DFT results

MgCd<sub>2</sub>ZnS<sub>4</sub> [R3m, #160] / AM05+U / effective mass of electrons: 0.18 mₑ
Mg<sub>6</sub>S<sub>5</sub>Se [C2/m, #12] / r²SCAN (remark: doubtful) / effective mass of electrons: 0.34 mₑ
B2NP [P-4m2] / PBEsol (remark: doubtful) / effective mass of electrons: 0.31 mₑ
BaGaPO [P3m1, #156] / PBEsol+D3 / effective mass of electrons: 0.29 mₑ
NaTlCu<sub>2</sub>Te<sub>2</sub> [P-3m1, #164] / LDA (remark: doubtful) / effective mass of electrons: 0.07 mₑ
B<sub>7</sub>N<sub>4</sub>P<sub>3</sub> [I-4m2, #119] / GFN1-xTB (tight binding) (remark: doubtful) / effective mass of electrons: 2.03 mₑ
Fr6H2Br3Cl [Cm] / HSE06 / effective mass of electrons: 0.43 mₑ
SrSnSe<sub>2</sub> [Cm, #8] / r²SCAN / effective mass of electrons: 0.22 mₑ
Mg3Mn2HgS6 [P3m1] / r2SCAN+rVV10 (remark: not the ground state) / effective mass of electrons: 0.33 mₑ
CsLiCu2Br4 [I222] / LDA / effective mass of electrons: 0.51 mₑ
Pb2ZnSn3S6 [C2/m] / HSEsol / effective mass of electrons: 0.16 mₑ
Be2Si2P3Bi [C2] / TASK / effective mass of electrons: 0.24 mₑ
LiAgZnSiSe<sub>4</sub> [I-4, #82] / r2SCAN-L / effective mass of electrons: 0.21 mₑ
SnSi<sub>3</sub>Ge<sub>2</sub>N<sub>8</sub> [Pm, #6] / PBEsol / effective mass of electrons: 0.35 mₑ
CsCdP [P-6m2, #187] / HLE16 / effective mass of electrons: 0.12 mₑ
Cu<sub>2</sub>AlGaO<sub>4</sub> [P-3m1, #164], superlattice, 1/1 stacking / PBEsol / effective mass of electrons: 0.54 mₑ
KLi5F6 [C2/m] / TASK / effective mass of electrons: 0.91 mₑ
Sr<sub>2</sub>Ca<sub>4</sub>TeSe<sub>4</sub>S [C2, #5] / r²SCAN (remark: doubtful) / effective mass of electrons: 0.40 mₑ
GaAl<sub>2</sub>BN<sub>4</sub> [R3m, #160] / optB86b-vdW / effective mass of electrons: 0.41 mₑ
Te<sub>2</sub>AsPSe [C2/m, #12] / LDA (remark: doubtful: the gap is so narrow that the bands may be inverted) / effective mass of electrons: 0.09 mₑ
Sn<sub>2</sub>Bi<sub>2</sub>Te<sub>5</sub> [P-3m1, #164] / rVV10 / effective mass of electrons: 0.12 mₑ
CdHg2MgTe4 [I-4] / r2SCAN+D3(BJ)-ATM / effective mass of electrons: 0.08 mₑ
In<sub>5</sub>P<sub>4</sub>As [Imm2, #44] / r²SCAN / effective mass of electrons: 0.06 mₑ
BaSrAu<sub>4</sub>O<sub>4</sub> [I-4m2, #119] / SCAN+rVV10 / effective mass of electrons: 0.15 mₑ